Simulation summary

According to r2SCAN, ScMn6Sn6 (space group P6/mmm) has a number of electrons in occupied 3d states per Sc atom of 1.9, a DOS-weighted average of E − EF over occupied Sc 3d states of -1.75 eV, a number of electrons in occupied 3d states per Mn atom of 5.7, a DOS-weighted average of E − EF over occupied Mn 3d states of -2.70 eV, a number of electrons in occupied 5s states per Sn atom of 1.5 and a DOS-weighted average of E − EF over occupied Sn 5s states of -7.70 eV.

At the r2SCAN level, microcline (KAlSi3O8) shows a number of electrons in occupied 3p states per K atom of 6.0, a VBM-referenced center of mass of the occupied K 3p partial DOS of -10.85 eV, a number of electrons in occupied 3p states per Al atom of 0.7, a VBM-referenced center of mass of the occupied Al 3p partial DOS of -3.33 eV, a number of electrons in occupied 3p states per Si atom of 0.9 and a VBM-referenced center of mass of the occupied Si 3p partial DOS of -4.48 eV.

At the r2SCAN level, Mg2PdPt (space group #225) shows a number of electrons in occupied 4d states per Pd atom of 9.6, a DOS-weighted average of E − EF over occupied Pd 4d states of -3.21 eV, a number of electrons in occupied 5d states per Pt atom of 9.4 and a DOS-weighted average of E − EF over occupied Pt 5d states of -3.36 eV.

At the r2SCAN+U level, NaNi2IO6 (space group R3) shows a number of electrons in occupied 3d states per Ni atom of 8.2, a VBM-referenced center of mass of the occupied Ni 3d partial DOS of -2.61 eV, a number of electrons in occupied 5p states per I atom of 1.4, a VBM-referenced center of mass of the occupied I 5p partial DOS of -6.60 eV, a number of electrons in occupied 2p states per O atom of 5.1 and a VBM-referenced center of mass of the occupied O 2p partial DOS of -2.93 eV.

At the r2SCAN level, La2Ir4AgGe3 (space group #115) shows a number of electrons in occupied 4d states per Ag atom of 9.7, a DOS-weighted average of E − EF over occupied Ag 4d states of -5.29 eV, a number of electrons in occupied 4s states per Ge atom of 1.4, a DOS-weighted average of E − EF over occupied Ge 4s states of -9.46 eV, a number of electrons in occupied 4p states per Ge atom of 2.8 and a DOS-weighted average of E − EF over occupied Ge 4p states of -4.03 eV.

According to r2SCAN, NaYGe2O6 (space group C2/c) has a number of electrons in occupied 4d states per Y atom of 1.2, a VBM-referenced center of mass of the occupied Y 4d partial DOS of -2.23 eV, a number of electrons in occupied 4s states per Ge atom of 0.6, a VBM-referenced center of mass of the occupied Ge 4s partial DOS of -6.80 eV, a number of electrons in occupied 4p states per Ge atom of 1.0 and a VBM-referenced center of mass of the occupied Ge 4p partial DOS of -3.54 eV.

According to r2SCAN, TiVPtZn (space group F-43m) has a number of electrons in occupied 3d states per Ti atom of 3.0, a DOS-weighted average of E − EF over occupied Ti 3d states of -2.65 eV, a number of electrons in occupied 3d states per V atom of 4.0, a DOS-weighted average of E − EF over occupied V 3d states of -2.10 eV, a number of electrons in occupied 5d states per Pt atom of 9.0 and a DOS-weighted average of E − EF over occupied Pt 5d states of -4.56 eV.

At the r2SCAN level, Mn3FeCo4 (space group #123) shows a number of electrons in occupied 3d states per Mn atom of 5.8, a DOS-weighted average of E − EF over occupied Mn 3d states of -2.07 eV, a number of electrons in occupied 3d states per Fe atom of 6.7, a DOS-weighted average of E − EF over occupied Fe 3d states of -2.88 eV, a number of electrons in occupied 3d states per Co atom of 7.8 and a DOS-weighted average of E − EF over occupied Co 3d states of -1.93 eV.

According to r2SCAN, MoSnSb (space group #70) has a number of electrons in occupied 5s states per Sb atom of 1.6, a DOS-weighted average of E − EF over occupied Sb 5s states of -10.01 eV, a number of electrons in occupied 5p states per Sb atom of 3.2 and a DOS-weighted average of E − EF over occupied Sb 5p states of -3.80 eV.

At the r2SCAN level, Nd3GaO6 (space group #36) shows a number of electrons in occupied 5d states per Nd atom of 1.2, a VBM-referenced center of mass of the occupied Nd 5d partial DOS of -2.05 eV, a number of electrons in occupied 4s states per Ga atom of 0.6, a VBM-referenced center of mass of the occupied Ga 4s partial DOS of -5.14 eV, a number of electrons in occupied 4p states per Ga atom of 0.8 and a VBM-referenced center of mass of the occupied Ga 4p partial DOS of -2.80 eV.

According to r2SCAN, LaPdAuSn2 (space group P21/m) has a number of electrons in occupied 5d states per Au atom of 9.6, a DOS-weighted average of E − EF over occupied Au 5d states of -4.93 eV, a number of electrons in occupied 5s states per Sn atom of 1.4, a DOS-weighted average of E − EF over occupied Sn 5s states of -7.73 eV, a number of electrons in occupied 5p states per Sn atom of 2.8 and a DOS-weighted average of E − EF over occupied Sn 5p states of -3.02 eV.

At the r2SCAN level, Ti4RhCu (space group #123) shows a number of electrons in occupied 3d states per Ti atom of 2.9, a DOS-weighted average of E − EF over occupied Ti 3d states of -1.51 eV, a number of electrons in occupied 4d states per Rh atom of 8.3, a DOS-weighted average of E − EF over occupied Rh 4d states of -3.47 eV, a number of electrons in occupied 3d states per Cu atom of 9.7 and a DOS-weighted average of E − EF over occupied Cu 3d states of -3.44 eV.

According to r2SCAN, La4YC10 (space group #69) has a number of electrons in occupied 2p states per C atom of 3.0 and a DOS-weighted average of E − EF over occupied C 2p states of -4.57 eV.

According to r2SCAN, FePd2Pt (space group P21/m) has a number of electrons in occupied 3d states per Fe atom of 6.4, a DOS-weighted average of E − EF over occupied Fe 3d states of -4.00 eV, a number of electrons in occupied 4d states per Pd atom of 9.3, a DOS-weighted average of E − EF over occupied Pd 4d states of -2.97 eV, a number of electrons in occupied 5d states per Pt atom of 9.0 and a DOS-weighted average of E − EF over occupied Pt 5d states of -3.42 eV.

According to r2SCAN, NdMn4Al8 (space group I4/mmm) has a number of electrons in occupied 5d states per Nd atom of 2.6, a DOS-weighted average of E − EF over occupied Nd 5d states of -2.50 eV, a number of electrons in occupied 3d states per Mn atom of 5.8, a DOS-weighted average of E − EF over occupied Mn 3d states of -2.44 eV, a number of electrons in occupied 3p states per Al atom of 2.3 and a DOS-weighted average of E − EF over occupied Al 3p states of -3.56 eV.

According to r2SCAN, PtAu2Zn8 (space group #12) has a number of electrons in occupied 5d states per Pt atom of 9.4, a DOS-weighted average of E − EF over occupied Pt 5d states of -3.55 eV, a number of electrons in occupied 5d states per Au atom of 9.8, a DOS-weighted average of E − EF over occupied Au 5d states of -5.23 eV, a number of electrons in occupied 3d states per Zn atom of 10 and a DOS-weighted average of E − EF over occupied Zn 3d states of -7.67 eV.

According to r2SCAN, GdY2Mg3ZnTl2 (space group #38) has a number of electrons in occupied 5d states per Gd atom of 2.3, a DOS-weighted average of E − EF over occupied Gd 5d states of -1.53 eV, a number of electrons in occupied 4f states per Gd atom of 7.0, a DOS-weighted average of E − EF over occupied Gd 4f states of -5.63 eV, a number of electrons in occupied 4d states per Y atom of 2.2 and a DOS-weighted average of E − EF over occupied Y 4d states of -1.49 eV.

At the r2SCAN+rVV10 level, BaScPt (space group P4/nmm) shows a number of electrons in occupied 5p states per Ba atom of 6.0, a DOS-weighted average of E − EF over occupied Ba 5p states of -14.38 eV, a number of electrons in occupied 3d states per Sc atom of 1.8, a DOS-weighted average of E − EF over occupied Sc 3d states of -2.61 eV, a number of electrons in occupied 5d states per Pt atom of 9.1 and a DOS-weighted average of E − EF over occupied Pt 5d states of -3.79 eV.

At the r2SCAN level, Pd8SnAs2 (space group #12) shows a number of electrons in occupied 4d states per Pd atom of 9.3, a DOS-weighted average of E − EF over occupied Pd 4d states of -2.99 eV, a number of electrons in occupied 5s states per Sn atom of 1.3, a DOS-weighted average of E − EF over occupied Sn 5s states of -8.23 eV, a number of electrons in occupied 5p states per Sn atom of 2.6 and a DOS-weighted average of E − EF over occupied Sn 5p states of -3.82 eV.

At the r2SCAN level, CaAg3Zn (space group #107) shows a number of electrons in occupied 4d states per Ag atom of 9.9, a DOS-weighted average of E − EF over occupied Ag 4d states of -4.96 eV, a number of electrons in occupied 3d states per Zn atom of 10 and a DOS-weighted average of E − EF over occupied Zn 3d states of -7.57 eV.

At the r2SCAN level, Co7Ir (space group #225) shows a number of electrons in occupied 3d states per Co atom of 7.7, a DOS-weighted average of E − EF over occupied Co 3d states of -2.96 eV, a number of electrons in occupied 5d states per Ir atom of 8.1 and a DOS-weighted average of E − EF over occupied Ir 5d states of -3.85 eV.

According to r2SCAN+rVV10, C8H8AgF3N4O3S (space group #2) has a number of electrons in occupied 2p states per F atom of 5.1 and a VBM-referenced center of mass of the occupied F 2p partial DOS of -6.78 eV.

According to r2SCAN, ordered Mg1.5Zn0.5Ag (space group #65) has a number of electrons in occupied 4d states per Ag atom of 9.9, a DOS-weighted average of E − EF over occupied Ag 4d states of -5.48 eV, a number of electrons in occupied 3d states per Zn atom of 10 and a DOS-weighted average of E − EF over occupied Zn 3d states of -7.68 eV.

According to r2SCAN+U, AgCr(PO4)2 (space group #2) has a number of electrons in occupied 4d states per Ag atom of 9.5, a DOS-weighted average of E − EF over occupied Ag 4d states of -2.65 eV, a number of electrons in occupied 3d states per Cr atom of 3.9, a DOS-weighted average of E − EF over occupied Cr 3d states of -3.43 eV, a number of electrons in occupied 3p states per P atom of 1.0 and a DOS-weighted average of E − EF over occupied P 3p states of -5.62 eV.

According to r2SCAN+rVV10, SrPdTe (space group #194) has a number of electrons in occupied 4d states per Pd atom of 9.6, a VBM-referenced center of mass of the occupied Pd 4d partial DOS of -3.23 eV, a number of electrons in occupied 5s states per Te atom of 1.7, a VBM-referenced center of mass of the occupied Te 5s partial DOS of -12.66 eV, a number of electrons in occupied 5p states per Te atom of 4.9 and a VBM-referenced center of mass of the occupied Te 5p partial DOS of -4.24 eV.

At the r2SCAN level, NaCuUSe4 (space group #11) shows a number of electrons in occupied 3d states per Cu atom of 9.6, a DOS-weighted average of E − EF over occupied Cu 3d states of -2.44 eV, a number of electrons in occupied 6d states per U atom of 2.5, a number of electrons in occupied 5f states per U atom of 2.9, a DOS-weighted average of E − EF over occupied U 5f states of -0.88 eV and a number of electrons in occupied 4p states per Se atom of 4.5.

According to r2SCAN+rVV10, C14H13NO (space group Pc) has a number of electrons in occupied 2p states per N atom of 4.1 and a VBM-referenced center of mass of the occupied N 2p partial DOS of -6.31 eV.

At the r2SCAN+rVV10 level, CsPdNpTe3 (space group #11) shows a number of electrons in occupied 5p states per Cs atom of 6.0, a DOS-weighted average of E − EF over occupied Cs 5p states of -8.85 eV, a number of electrons in occupied 4d states per Pd atom of 9.3, a DOS-weighted average of E − EF over occupied Pd 4d states of -2.77 eV, a number of electrons in occupied 6d states per Np atom of 2.4 and a number of electrons in occupied 5f states per Np atom of 4.1.

According to r2SCAN, Ni3Te4Se2 (space group C2/m) has a number of electrons in occupied 3d states per Ni atom of 8.8, a DOS-weighted average of E − EF over occupied Ni 3d states of -2.49 eV, a number of electrons in occupied 5s states per Te atom of 1.9, a DOS-weighted average of E − EF over occupied Te 5s states of -12.00 eV, a number of electrons in occupied 5p states per Te atom of 4.1 and a DOS-weighted average of E − EF over occupied Te 5p states of -3.94 eV.

According to r2SCAN+U, Ga2VMoO6 (space group #15) has a number of electrons in occupied 4s states per Ga atom of 0.5, a VBM-referenced center of mass of the occupied Ga 4s partial DOS of -7.09 eV, a number of electrons in occupied 4p states per Ga atom of 0.7, a VBM-referenced center of mass of the occupied Ga 4p partial DOS of -4.98 eV, a number of electrons in occupied 3d states per V atom of 3.1 and a VBM-referenced center of mass of the occupied V 3d partial DOS of -1.98 eV.

At the r2SCAN level, Ac2Au3Al4Sn (space group #115) shows a number of electrons in occupied 6d states per Ac atom of 2.4, a DOS-weighted average of E − EF over occupied Ac 6d states of -2.67 eV, a number of electrons in occupied 5f states per Ac atom of 0.4, a DOS-weighted average of E − EF over occupied Ac 5f states of -3.23 eV, a number of electrons in occupied 5d states per Au atom of 9.5 and a DOS-weighted average of E − EF over occupied Au 5d states of -5.38 eV.

According to r2SCAN, La5Pb3P (space group #193) has a number of electrons in occupied 5d states per La atom of 1.9, a number of electrons in occupied 4f states per La atom of 0.1, a DOS-weighted average of E − EF over occupied La 4f states of -1.20 eV, a number of electrons in occupied 6s states per Pb atom of 1.5, a DOS-weighted average of E − EF over occupied Pb 6s states of -8.15 eV and a number of electrons in occupied 6p states per Pb atom of 3.0.